Computed values

When B at the Si position adjacent to Ge at the Si position in 4H-silicon carbide (4H polytype, charge 0, spin 1/2, on the hexagonal site of Si and the hexagonal site of Si, about C1 symmetry, nucleus: Si with 4 C at 1.86 to 1.89 Å, 1.86 Å from the atom with the most spin, the higher in isotropic coupling's size of 2 such) is calculated with PBEsol on HSE06 geometries (remark: the isotropic part lacks core polarization), the isotropic part of the ²⁹Si hyperfine tensor is 17.7 MHz and the ²⁹Si anisotropic hyperfine parameter b (with A∥ = a + 2b) is 0.21 MHz.

When a Mg interstitial in Si (silicon) (charge +1, spin 1/2, about Td symmetry, nucleus: Si with 4 Si at 2.34 to 2.44 Å and 1 Mg at 2.50 Å, 2.5 Å from the atom with the most spin, mean of 4 alike) is calculated with DFT-HSE06 (remark: probably depends on the cell's size; sensitive to the k-mesh; the isotropic part lacks core polarization), the isotropic part of the ²⁹Si hyperfine tensor is -33.5 MHz and the ²⁹Si anisotropic hyperfine parameter b (with A∥ = a + 2b) is 0.47 MHz.